At the DFT-PBEsol level, CrCu5 (No. 65) (constrained to the CrPt5 lattice) shows a calculated bandgap of 0.00 eV.

According to WC, LuCuAl4Ge2 (No. 166) has an electronic DOS in a window of about ±0.2 eV centered on the Fermi energy of 0.159 states/eV per atom.

At the PBEsol+DMFT level, FePd4Ni4 (No. 139) (biaxially strained by -1.5% in the (110) plane) shows a highest long-lived on-site d-electron moment in the paramagnetic (PM) phase of 2.909 Bohr magnetons and an instantaneous d-shell moment (maximum over sites) of 3.032 Bohr magnetons.

At the DFT (r2SCAN) level, Ta3Co5 (No. 65) (external pressure of 4 GPa) shows an electronic DOS in a window of about ±0.2 eV centered on the Fermi energy of 0.850 states/eV per atom.

According to DFT-PBEsol, FeNi3S4 (No. 215) (biaxially strained by +3% in the (001) plane) has an electronic DOS in a window of about ±0.2 eV centered on the Fermi energy of 0.579 states/eV per atom, an electron spin polarization in an energy window around EF of 42.50 %, a maximum atom-resolved spin moment of 0.855 Bohr magnetons, an E_MCA (positive: easy axis, negative: easy plane) of -0.004 meV/atom, a magnetocrystalline anisotropy constant K (K > 0 for an easy axis) of -0.037 MJ/m³ and an orbital moment m_orb of the most strongly magnetic element of -0.007 Bohr magnetons.

According to PET-OMat-S (machine-learned potential), Co3Pd5 (No. 123) has a Voigt–Reuss–Hill shear modulus of 72.40 GPa, a Young's modulus (Voigt–Reuss–Hill average) of 187.9 GPa, a C11 of 278.6 GPa, a C12 of 69.09 GPa, a C13 of 121.4 GPa and a C33 of 211.6 GPa.

According to hybrid DFT (HSE06), Cs2SI2Br4 (I4/mmm) has an enthalpy of formation of -0.84 eV per atom.

At the DFT (r2SCAN) level, Sc6CSb (No. 148) shows a volume per atom of 21.3 Å³ per atom.

At the PBEsol+DMFT level, CrPd2 (Fmmm) shows a calculated bandgap of 0.00 eV.

At the DFT (r2SCAN) level, Ca4Sn2S3O5 (No. 6) (biaxially strained by -0.5% in the (001) plane) shows a strain-induced change in total energy of 0.506 meV/atom and a mean in-plane stress σ∥ (positive = tensile) of -0.777 GPa.

At the hybrid DFT (HSE06) level, LaRuSn (No. 129) shows a calculated bandgap of 0.00 eV.

According to G0W0+BSE, Bi2Si2O7 (No. 12) (biaxially strained by +1% in the (001) plane) has a real part of the complex refractive index at 589 nm with excitonic effects of 2.071.

According to r²SCAN+D3(BJ), carbon dioxide (No. 136) (external pressure of 0.5 GPa) has a calculated bandgap of 7.29 eV.

According to revTPSS, Mg2Al (No. 63) (remark: doubtful) has an electronic DOS in a window of about ±0.2 eV centered on the Fermi energy of 0.464 states/eV per atom.

According to DFT-PBEsol, Sc3RhGaAl2SnGe (No. 46) has an enthalpy of formation of -0.80 eV per atom.

According to DFT (LDA), CuGa2Te4 (No. 111) has an electronic DOS in a window of about ±0.2 eV centered on the Fermi energy of 0.475 states/eV per atom, a relative energy E_rel (reference: Fmm2 structure) of 6.79 meV/atom, a Voigt–Reuss–Hill shear modulus of 16.50 GPa, a Young's modulus (Voigt–Reuss–Hill average) of 43.85 GPa, a polycrystalline Poisson's ratio ν (Hill average) of 0.329 and a vL (polycrystal) of 3.281 km/s.

At the PBEsol+DMFT level, WV2MoSe8 (No. 8) shows a calculated bandgap of 0.00 eV.

According to SCAN, Zr2Ni3Si4 (P-3m1) (remark: doubtful: it includes the strain energy of another functional's geometry) has an enthalpy of formation of -0.45 eV per atom.

According to DSH, SbSeI (P63mc) has a calculated minimum direct energy gap of 1.835 eV.

According to PET-MAD-S 1.6 (machine-learned potential), half-Heusler TiPtGe (-0.75% uniaxial deformation along [110]) has a volume per atom of 17.5 Å³ per atom.

According to PET-MAD-S 1.6 (machine-learned potential), SrCa3Po4 (No. 221) (biaxially strained by +1.5% in the (110) plane) has a volume per atom of 36.6 Å³ per atom.

At the DFT (r2SCAN) level, RuAsS (No. 4) shows an avg. NN distance at the S site (4 neighbors) of 2.378 angstrom.

According to r²SCAN+D3(BJ), HfZr2Se6 (P-31m) (P-31m order with 33% unlike pairs) has an E − E(P-31m order, 67% unlike pairs) of 0.036 meV/atom.

According to PET-OMat-S (machine-learned potential), BaGe3Te4 (No. 6) (biaxially strained by +1.5% in the (100) plane) has a volume per atom of 33.2 Å³ per atom.